We ran r2SCAN meta-GGA on EuScGe (space group I4/mmm) and found that its Eu 5d partial density of states at the Fermi level per eV per Eu atom is 0.086, its Eu 4f partial density of states at the Fermi level per eV per Eu atom is 0.58, its Sc 3d partial density of states at the Fermi level per eV per Sc atom is 0.24, its Ge 4s partial density of states at the Fermi level per eV per Ge atom is 0.001 and its Ge 4p partial density of states at the Fermi level per eV per Ge atom is 0.094.
When GaIr2Mg2 (space group P4/mbm) is calculated with r2SCAN meta-GGA, the absorption cross section per particle volume (C_abs/V) for a small sphere immersed in water, 400 to 700 nm is 17 μm²/μm³ and the absorption cross section per particle volume (C_abs/V) for a small sphere immersed in water, 700 to 1350 nm is 4.3 μm²/μm³.
When Cs3Ni3S8Ta2 (space group C2) is calculated with r2SCAN+rVV10, the CBM effective mass is 9.10 m₀.
We ran r2SCAN meta-GGA on A15 SnZr3 and found that its net magnetization is 0.2 μ_B/atom.